Within hybrid DFT (HSE06), BeCu2SiSe2S2 [Pc, monoclinic] is found to have a heat of formation of -0.66 eV atom⁻¹.
Within DFT (r2SCAN), HfLuN2 [R-3m, rhombohedral] is found to have a heat of formation of -2.03 eV atom⁻¹.
Within r2SCAN+rVV10, Co5Ga3As2 [R-3m] (no spin) is found to have a ρ of 9.16 g cm⁻³, an atomization energy per atom of 3.92 eV atom⁻¹ and a N(E_F) of 1.155 per eV per atom.
Ta3Ag2Cs6Te12 [Fddd, orthorhombic] (NSP calculation) was studied in r2SCAN+rVV10, where its calculated band-gap energy equals 0.00 eV.
Zr6Al4Y6N9 [P-3m1, trigonal] was studied in DFT (r2SCAN), where its heat of formation equals -1.53 eV atom⁻¹.
Ta2HfYb2C5 [P2/m, monoclinic] was studied in DFT (r2SCAN), where its magnetization M equals 0.00 μ_B/atom.
CuNiP6 [Pn-3, cubic] was studied in DFT (r2SCAN), where its atomic volume equals 15.6 Å3/atom.
Within DFT (r2SCAN), the (130) surface of Sc5O4N2 [Cmcm] is found to have a specific surface energy of 1.41 J m⁻².
Within DFT (r2SCAN), Li4YbMg4 [I4/mmm] is found to have a heat of formation of -0.01 eV atom⁻¹.
Within r2SCAN+rVV10, Y3KTe4 [R-3m, rhombohedral] is found to have a ρ of 5.34 g cm⁻³, a decomposition energy ΔE_d (compound minus competing phases) of 18 meV per atom, an atomization energy per atom of 4.60 eV atom⁻¹ and a N(E_F) of 0.42 per eV per atom.
Within r2SCAN+rVV10, the (1 1 0) surface plane of InBr [Cmcm, orthorhombic] is found to have a specific surface energy of 0.26 J m⁻².
Be3Zn2MgS6 [Pna2_1, orthorhombic] was studied in r2SCAN, averaged at 300 K, over all directions, where its direction-averaged hole mass equals 1.18 m_e.
CdOHF [Pnma, orthorhombic] was studied in r2SCAN+rVV10, where its ρ equals 5.25 g cm⁻³, its decomposition energy ΔE_d (compound minus competing phases) equals 35 meV per atom and its atomization energy per atom equals 3.54 eV atom⁻¹.
Within DFT (r2SCAN), CsSc4GeS4 [R-3m] is found to have a heat of formation of -1.82 eV atom⁻¹.
Within DFT (r2SCAN), Ta3Re3N [Fd-3m] is found to have a ρ of 17.93 g cm⁻³, a decomposition energy ΔE_d (compound minus competing phases) of 188 meV per atom, an atomization energy per atom of 7.82 eV atom⁻¹ and a N(E_F) of 0.93 per eV per atom.
Within the study of doping limits (r2SCAN, against HSE06's band edges), Nb2O7C [P-1, triclinic] is found to have a CBM energy minus n-type Fermi-level pinning energy of -0.17 eV.